First-principles data

Calculations on sulfur substituting for selenium in cubic KAg₃ZrSe₄ in P4̄3m (substitution level 1/16) with optB86b-vdW (remark: doubtful: it includes the strain energy of another functional's geometry) yield a substitution energy E_sub of -0.44 eV. Calculations on antimony substituting for phosphorus (next to 1 Al and 3 Ga) in monoclinic Ga₆AlP₂As₅ in Cm (substitution level 1/6) with r²SCAN+rVV10 yield a substitution energy E_sub of 0.94 eV. Calculations on scandium substituting for tantalum in monoclinic TaW₄Mo in P2₁/m (substitution level 1/4) with r²SCAN-L (remark: doubtful: it includes the strain energy of another functional's geometry) yield a substitution energy E_sub of 0.91 eV. With r²SCAN, we obtain for lead substituting for germanium in chalcopyrite cadmium germanium phosphide in I4̄2d (substitution level 1/8) a substitution energy E_sub of 0.93 eV.